With r2SCAN, we obtain for La2Pt3CuZn4 (space group P-4m2) a density of states at the Fermi energy of 0.49 per eV per atom.
With r2SCAN, we obtain for the Ba-Ca-Pd compound Ba3CaPd (space group Pm-3m, No. 221) a density of states at the Fermi energy of 0.68 per eV per atom.
With r2SCAN, we obtain for the La-Ir-In compound La3Ir2In4 (space group P-6, No. 174) a density of states at the Fermi energy of 0.54 per eV per atom.
Calculations on the Ti-Ni-Pd compound Ti2Ni3Pd3 (space group Pmmm, No. 47) with r2SCAN yield a density of states at the Fermi energy of 0.25 per eV per atom.
Calculations on the La-Pd-Sn compound LaPd5Sn (space group P4/mmm, No. 123) with r2SCAN yield a density of states at the Fermi energy of 0.17 per eV per atom.
Calculations on EuPt2As2 (europium platinum arsenide) (space group P4/nmm, No. 129) with r2SCAN yield a density of states at the Fermi energy of 0.73 per eV per atom.
Calculations on the Y-Cu-Zn compound Y2Cu5Zn12 (space group R-3m, No. 166) with r2SCAN yield a density of states at the Fermi energy of 0.36 per eV per atom.
With r2SCAN, we obtain for ordered Mg0.5Zn0.5Au (space group P4/mmm, No. 123) a density of states at the Fermi energy of 0.23 per eV per atom.